DFT results

ωB97M-V/SMD//B3LYP-D4 gives aqueous-phase scission of the silicon–oxygen bond in SiF$_3$-OSi(OH)$_2$F (a molecular model for SiO$_2$) by the F⁻ ion (3 additional explicit H₂O, etchant at 1 mol L⁻¹, associative reaction path) (remark: this method missed its lab check; no saddle was found, so a constrained structure stands in for it; in ωB97M-V/SMD it lies below a neighboring minimum, so is no barrier from that side) a Gibbs energy of activation Δ‡G for TS1 measured from the isolated reactants (formation of the Si-F bond, 25 °C) of 6.5 kJ mol⁻¹.

r2SCAN-D4/SMD//B3LYP-D4 gives Si-O hydrolysis in Si(NH$_2$)$_2$(OH)-OSiH$_3$ (SiON cluster model, aqueous, H$_3$PO$_4$-assisted) (3 additional explicit H₂O, etchant at 1 mol L⁻¹, associative reaction path) (remark: this method missed its lab check; the vibrations don't confirm a saddle) a ΔG‡(TS1) vs. separated reactants (Si–O formation + H transfer, 25 °C) of 0.5 kJ mol⁻¹.

LC-ωPBE-D3(BJ)/SMD//B3LYP-D4 gives the aqueous oxidation of the Si-H bond of SiH(SiH3)2-H (a cluster model of silicon) by H2O2 (3 further explicit waters, etchant at 1 mol/L, multistep oxidation) (remark: this method missed its lab check; in ωB97M-V/SMD it lies below a neighboring minimum, so is no barrier from that side) a G$_{rel}$ of the 1st TS (Si–O formation with 2-fold H transfer, 25 °C, separated reactants as reference) of 111.3 kJ mol⁻¹.

PBE0-D3(BJ)/SMD//B3LYP-D4 gives the aqueous cleavage of the Si-O bond of SiF3-OSi(OH)2F (a cluster model of SiO2) by OH⁻ (3 further explicit waters, etchant at 1 mol/L, associative path) (remark: this method missed its lab check; the vibrations don't confirm a saddle) a Gibbs energy of activation Δ‡G for TS1 measured from the isolated reactants (formation of the Si-O bond, 25 °C) of -23.5 kJ mol⁻¹.